Simulation summary

crystal & case & theory & remark & log10 k$_f$ (k$_f$ in s⁻¹, ZPE-corrected) at 125 °C & log10 k$_f$ (k$_f$ in s⁻¹, ZPE-corrected) at 400 °C \\
\hline
threefold-coordinated Si atom bonded to two Si and one O, close to the HfSiO$_4$/Si(001) interface & 0.7 Å into the Si from interface 1, the upper (001) face of Si against HfSiO4, total charge -1, reaction: Si-H → H in one of that atom's back bonds & HISS + transition-state theory with a kT/h prefactor & one path at one site in one model; a carrier stays in the bands, so the reacting atoms have another charge; the same calculation in HSE06 missed its lab check & -14.7 & -3.2 \\
SiO$_2$ on Si$_{0.5}$Ge$_{0.5}$(001) with the in-plane lattice parameter of the Si$_{0.5}$Ge$_{0.5}$ fixed to that of Si & Si dangling bond (backed by two Si and one Ge, a model of the Pb1 centre) near the interface, 1.0 Å into the Si0.5Ge0.5 from interface 1, total charge 0, reaction: Si• + H2O → Si-OH + H & r²SCAN+rVV10 + transition-state theory with a kT/h prefactor & one path at one site in one model; the released atom ends up bonded, not free; an end point may not be fully relaxed; not checked against measurements & -6.1 & 1.9 \\